formula	system	theory	magnetic moment within the GeCl's atomic spheres (at 163.43 fs) [μB]	magnetic moment within the GeCl's atomic spheres (at 211.13 fs) [μB]
Si0.5Ge0.5(100)-(2×1), with one H on each dimer atom, then modified (H replaced by Cl: 6.5 per nm²)	recoil ejection of GeCl from the surface, kick along the outward normal to the group GeCl as a whole, which has 3 Ge-Si bonds to the surface and whose Ge lies 2.09 Å below the highest atom, 1.22 nm² cell at 0 K, one trajectory after a recoil of 7.902 eV	r²SCAN molecular dynamics	0.00	0.21